Calculated properties

Task: estimate the r2SCAN+rVV10 result for KF (100) [Fm-3m] on top of RbNdS2 (10-14) [R-3m].
Answer: work of separation 0.376 J/m², shortest distance across 2.44 Å and interface dipole -1.59 eV

Task: estimate the r2SCAN+rVV10 result for Cu (110) [Fm-3m] on top of In4Sn3O12 (001) [P-1].
Answer: shortest distance across 1.93 Å and interface dipole -0.900 eV

Q: What does r2SCAN+rVV10 with HSE06 band edges give for Ir (111) on a CaSnO3 (001) substrate?
A: The electron barrier is 1.22 eV.

Q: What does r2SCAN+rVV10 give for Fe (100) [Im-3m] on top of NaI (100) [Fm-3m] (remark: this method failed a lab check: work of separation)?
A: The work of separation is 0.453 J/m².

Task: estimate the DFT (r2SCAN) result for beta-molybdenum diboride (space group R-3m, no. 166).
Answer: shear modulus 237 GPa and Young's modulus 567 GPa
Experimentally, MoB2 (phase not stated) has a Young's modulus of 569 GPa.

Task: estimate the r2SCAN+rVV10 with HSE06 band edges result for Cmc21 Ge2ON2(100) on Cmcm Ta3N5(001), fit 3.
Answer: valence offset (film less substrate) -0.428 eV and conduction offset (film less substrate) 1.80 eV

Task: estimate the r2SCAN+rVV10 with HSE06 band edges result for BaS (100) [Fm-3m] with a BaSe (100) [Fm-3m] overlayer, lattice match 2.
Answer: valence offset (film less substrate) 0.488 eV and conduction offset (film less substrate) 0.0901 eV

Q: What does r2SCAN+rVV10 give for Ti4GeSi3 (space group P21/m)?
A: The work of adhesion to Cu(111) by r2SCAN+rVV10 is 2.77 J/m², the energy of the interface with Cu(111) by r2SCAN+rVV10 is 0.78 J/m² and the wetting ratio with Cu(111) by r2SCAN+rVV10 is 0.74.